First-principles data

* SiH3-covered Si-terminated C49-TiSi2(021) surface (cell axes a < c < b), A = 1.36 nm²: optB88-vdW//rev-vdW-DF2 (remark: not checked against measurements; the surface itself rearranges; at best metastable in rev-vdW-DF2) average formation energy per adsorbate with respect to SiH4 and H2 gases, 11.1 adsorbates/nm² 0.32 eV
* adsorbed N(CH3)2 on Si-terminated IrSi(011), with lattice axes ordered b < a < c, A = 1.57 nm²: r2SCAN+rVV10//rev-vdW-DF2 (remark: not checked against measurements; a forced packing, past saturation) mean energy of formation per adspecies at a surface density of 5.7 nm⁻², relative to CH4(g), NH3(g) and H2(g) 1.38 eV
* Mo(321) surface with a cyclopentadienyl adlayer, A = 1.67 nm²: rev-vdW-DF2 (remark: not checked against measurements; a forced packing, past saturation) average formation energy per adsorbate with respect to CH4 and H2 gases, 4.8 adsorbates/nm² 4.54 eV, average formation energy per adsorbate with respect to CH4 and H2 gases, 5.4 adsorbates/nm² 5.04 eV
* layer of N adatoms on the Si-terminated (10-11) surface of hexagonal MoSi2, A = 1.07 nm²: RPBE//rev-vdW-DF2 (remark: not checked against measurements) E_f per adsorbate at 0.9 nm⁻² (average, referenced to N2(g)) -0.09 eV
* an adlayer of atomic Cl on Al/Rh-terminated RhAl(110), 1.01 nm² cell: r2SCAN+rVV10//rev-vdW-DF2 (remark: not checked against measurements; the surface itself rearranges) E_f per adsorbate at 9.9 nm⁻² (average, referenced to Cl2(g)) -1.89 eV
* CH2CHCH2(ads) on δ-Ni2Si(100), Ni termination, axes chosen so that b < a < c, A = 1.05 nm²: RPBE//rev-vdW-DF2 (remark: not checked against measurements; the surface itself rearranges; a forced packing, past saturation) average formation energy per adsorbate with respect to CH4 and H2 gases, 8.6 adsorbates/nm² 4.97 eV
* adsorbed layer of Cl atoms on Si-terminated TaSi2(10-12), A = 1.53 nm²: optB88-vdW//rev-vdW-DF2 (remark: not checked against measurements; the surface itself rearranges; may be far too high, as forms that rebuild the surface were set aside) E_f per adsorbate at 10.5 nm⁻² (average, referenced to Cl2(g)) -1.86 eV
* adsorbate layer of NH on Mo5Si3(110) with Si termination, A = 1.01 nm²: r2SCAN+rVV10//rev-vdW-DF2 (remark: not checked against measurements; the surface itself rearranges) average formation energy per adsorbate with respect to NH3 and H2 gases, 11.9 adsorbates/nm² -0.35 eV, average formation energy per adsorbate with respect to NH3 and H2 gases, 13.9 adsorbates/nm² -0.22 eV, average formation energy per adsorbate with respect to NH3 and H2 gases, 16.9 adsorbates/nm² -0.08 eV